Simulation summary

TiTaN$_{2}$ [#141], interstitial O diffusion, on the way O takes a site of N and pushes that atom out, in the slowest direction, within the (001) plane
functional: r2SCAN + harmonic transition-state theory
remark: not checked against measurements; the real crystal is probably full of vacancies, unlike this ideal one; one saddle of the network is mostly a move of host atoms, with an assumed prefactor; most of the impurity would be trapped at vacancies, so a measured diffusivity would be lower
log10 of the diffusivity in m²/s (100 °C): -21.0
log10 of the diffusivity in m²/s (400 °C): -14.8
log10 of the diffusivity in m²/s (800 °C): -11.9
activation energy of diffusion (Arrhenius slope at 400 °C): 1.03 eV
log10 of the diffusion prefactor D0 in m²/s (400 °C): -7.1

an extra H atom in amorphous Ru37Ta37N26, mean over cells, no tunneling
functional: PBEsol + harmonic transition-state theory on rescaled r2SCAN geometries and vibrations
remark: not checked against measurements; for H in metallic glasses such barriers are mostly above the measured ones; a learned potential made the glass; may be off by several orders of magnitude
log10 of the diffusivity in m²/s (25 °C): -20.0
log10 of the diffusivity in m²/s (100 °C): -17.3
log10 of the diffusivity in m²/s (400 °C): -12.5

single He atom inserted into amorphous MoN, mean over cells, no tunneling
functional: RPBE + harmonic transition-state theory on rescaled r2SCAN geometries and vibrations
remark: not checked against measurements; an unconverged hop may be higher; the chain of hops may not join up in DFT; a lower path may have been missed; for H in metallic glasses such barriers are mostly above the measured ones; a learned potential made the glass; may be off by several orders of magnitude
log10 of the diffusivity in m²/s (25 °C): -54.7
log10 of the diffusivity in m²/s (100 °C): -45.0
log10 of the diffusivity in m²/s (400 °C): -27.9

Ta$_{4}$N$_{5}$ [#87], interstitial F diffusion, on the way F takes a site of N and pushes that atom out, in the slowest direction, within the (001) plane
functional: RPBE + harmonic transition-state theory on rescaled r2SCAN geometries and vibrations
remark: not checked against measurements; the barrier for three-dimensional diffusion is at rougher settings; one hop wasn't confirmed by a DFT saddle, so a barrier may be higher; most of the impurity would be trapped at vacancies, so a measured diffusivity would be lower
log10 of the diffusivity in m²/s (100 °C): -52.6
log10 of the diffusivity in m²/s (400 °C): -32.3
log10 of the diffusivity in m²/s (800 °C): -22.8
activation energy of diffusion (Arrhenius slope at 400 °C): 3.38 eV
log10 of the diffusion prefactor D0 in m²/s (400 °C): -7.0